Calculated properties

1. LiMnP (No. 166): r²SCAN magnetization M 0.00 μB per atom
2. TmRh3B2 (No. 191): r²SCAN volume 12.9 Å³/atom
3. α-arsenic(III) telluride (No. 12): r2SCAN+D4 electron density-of-states effective mass 0.49 m0, smallest vertical gap to the next band up among states near the conduction band edge 0.08 eV, electron effective mass in the lightest direction 0.09 m0, largest principal value of the conduction-band effective mass tensor 0.91 m0, CB to CB+1 separation ΔE at the CBM k-point 0.09 eV, hole density-of-states effective mass 1.03 m0 [experiment: electron mass 0.36 m_e (300 K)]
4. La3Si3Cl2 (No. 12): r2SCAN+rVV10 ħω_p (largest principal component) 2.84 eV, intermediate-to-minimum plasma frequency ratio 2.1
5. K3Si3B2O10Cl (P1): r²SCAN volume 13.7 Å³/atom
6. SrYCuSe3 (No. 63): HSE computed Eg 1.91 eV
7. ordered Ga0.5Al0.5Sb (No. 160): r2SCAN+rVV10 κ_lat along the lowest-conductivity axis (T = 300 K, BTE, r²SCAN) 37.73 W/mK, mean fractional phonon linewidth at room temperature from r²SCAN Boltzmann transport calculations 0.4 %, ratio of largest to smallest principal lattice thermal conductivity at room temperature from the phonon Boltzmann equation at the r²SCAN level 1.09, phonon MFP at 50% of cumulative κL at room temperature from the Boltzmann transport equation with r2SCAN 817.3 nm, isotopically pure average lattice thermal conductivity at room temperature (r2SCAN, BTE) 40.93 W/mK, lattice thermal conductivity along the most conductive direction at room temperature (BTE, r2SCAN) 41.22 W/mK
8. Ti2NH (No. 11): GGA-PBEsol ρ_calc 4.87 g/cc, density of states at the Fermi level 0.26 per eV per atom
9. TiGeO4 (No. 47): HSE computed smallest valence-to-conduction band separation at the same k-point 3.11 eV
10. NaCuTe (No. 187): a learned potential, Reuss's bound at 300 K, on a structure that the potential relaxed and DFT didn't bulk modulus in the Reuss approximation at room temperature computed with a machine-learned force field 28 GPa
11. CuScOS (No. 129): GGA-PBEsol (remark: without LO-TO splitting) maximum zone-center phonon frequency (no LO-TO splitting) 583 cm⁻¹
12. OsRhAl2 (No. 225): r²SCAN ρ_calc 10.82 g/cc, energy relative to the most stable decomposition products 7 meV/atom, crystal binding energy relative to isolated atoms 6.02 eV atom⁻¹, density of states at the Fermi level 0.24 per eV per atom
13. Na3BO3 (Cmc21): HSE06, on the structure from r2SCAN electronic contribution to the relative permittivity at the HSE06 level 2.28
14. ordered AgI0.75Cl0.25 (No. 221): HSE computed smallest valence-to-conduction band separation at the same k-point 3.16 eV
15. NdTiO2N (No. 62): r²SCAN ε_inf 8.51, minimum optical vibrational frequency -273 cm⁻¹, highest Γ-point phonon frequency including LO–TO splitting 799 cm⁻¹, greatest of the three principal refractive indices 3.30, maximum principal value of the titanium Born effective charge tensor 9.81 e
16. Re4Pt3 (P4/mmm): time-dependent LDA energy of the dominant peak in the electron energy-loss spectrum from time-dependent DFT 29.4 eV